DFT results

[r2SCAN+U] In3FeO6 in Ia-3, cubic: hole mass in the lightest direction = 4.84 mₑ, hole mass in the heaviest direction = 4.84 mₑ, density-of-states mass of the holes = 8.65 mₑ, holes' distance to the next band at their edge = 0.00 eV, holes' least distance to the next band, among the states near their edge = 0.00 eV, distance from the holes' edge to the other spin's = 0.00 eV
[a calculation of effective masses (r2SCAN on HSE06+D3's structure, without spin-orbit coupling)] Y2CBr2 in R-3m, rhombohedral: hole mass in the lightest direction = 1.20 mₑ, hole mass in the heaviest direction = 14.7 mₑ, holes' distance to the next band at their edge = 0.00 eV, electrons' least distance to the next band, among the states near their edge = 3.16 eV, holes' least distance to the next band, among the states near their edge = 0.00 eV
[a calculation of effective masses (r2SCAN on HSE06's structure, without spin-orbit coupling)] rock-salt ScN in Fm-3m, cubic: hole mass in the lightest direction = 0.42 mₑ, hole mass in the heaviest direction = 0.42 mₑ, holes' distance to the next band at their edge = 0.00 eV, electrons' least distance to the next band, among the states near their edge = 4.69 eV, holes' least distance to the next band, among the states near their edge = 0.00 eV, distance from the electrons' edge to the other spin's = 0.00 eV
[a calculation of effective masses (r2SCAN on HSE06+D3's structure, without spin-orbit coupling)] NaTlSe2 in I4/mcm: hole mass in the lightest direction = 0.78 mₑ, hole mass in the heaviest direction = 2.81 mₑ, holes' distance to the next band at their edge = 0.52 eV, electrons' least distance to the next band, among the states near their edge = 1.18 eV, holes' least distance to the next band, among the states near their edge = 0.35 eV, mean mass of the heavier carrier in r2SCAN = 1.02 mₑ
[r2SCAN+D4] ZrNI in R-3m, rhombohedral: hole mass in the lightest direction = 0.53 mₑ, hole mass in the heaviest direction = 3.85 mₑ, holes' distance to the next band at their edge = 0.00 eV, mean electron mass within the layers = 0.57 mₑ
[a calculation of effective masses (r2SCAN on HSE06's structure, without spin-orbit coupling)] CdBa2As2 in Cmc21, orthorhombic: hole mass in the lightest direction = 0.24 mₑ, hole mass in the heaviest direction = 1.28 mₑ, holes' distance to the next band at their edge = 0.19 eV, electrons' least distance to the next band, among the states near their edge = 0.79 eV, holes' least distance to the next band, among the states near their edge = 0.13 eV, mean mass of the heavier carrier in r2SCAN = 0.49 mₑ
[a calculation of effective masses (r2SCAN on HSE06's structure, without spin-orbit coupling)] chalcopyrite ZnSiAs2: hole mass in the lightest direction = 0.27 mₑ, hole mass in the heaviest direction = 0.41 mₑ, holes' distance to the next band at their edge = 0.15 eV, electrons' least distance to the next band, among the states near their edge = 0.16 eV, holes' least distance to the next band, among the states near their edge = 0.08 eV, mean mass of the heavier carrier in r2SCAN = 0.36 mₑ
[a calculation of effective masses (r2SCAN on HSE06+D3's structure, without spin-orbit coupling)] Zn2SeBr2 in Cmc21: hole mass in the lightest direction = 0.29 mₑ, holes' distance to the next band at their edge = 0.33 eV, electrons' least distance to the next band, among the states near their edge = 0.84 eV, holes' least distance to the next band, among the states near their edge = 0.26 eV